DFT results

When CuHg2Te2I (space group Cmc2_1, no. 36) is calculated with r2SCAN+rVV10, the calculated band-gap energy is 0.39 eV.